Calculated properties

[r²SCAN+rVV10] a rearranged form of bare C54-TiSi2(001), after adsorbing 3.8 H per nm², 1.57 nm² cell (remark: from a provisional projection): mean ICOHP of the intact back bonds to Si, Ti before the modification (surface Si bonded to 1 H of the added atoms) = -2.79 eV, mean ICOHP of the intact back bonds to Si, Ti after the modification (surface Si bonded to 1 H of the added atoms) = -2.63 eV